We ran PBEsol on Mg2 Pb3 Se2 Te3 [Imm2] and found that its lowest Γ-point phonon frequency excluding acoustic modes (imaginary reported as negative) is -104.9 cm⁻¹.